Simulation summary

PET-OMat-S (machine-learned potential) gives Sc₄KCs₃Te₈ (space group Imm2) a shear modulus (Hill average) of 16.53 GPa, a Young's modulus (Hill average) of 41.57 GPa, a highest zone-centre vibration of the computed cell of 230.1 cm⁻¹, an energy of mixing from CsScTe2 and KScTe2 in the P63/mmc structure of 4.675 meV/atom, a Poisson's ratio (Hill average) of 0.257 and a longitudinal speed of sound in a polycrystal of 3.262 km/s. DD-r2SCANH gives a substitutional As impurity at the O site (site 2 of 3) in double perovskite calcium orthotellurate (1/24 substitution) (remark: doubtful) a calculated widest gap near the Fermi level of 2.951 eV.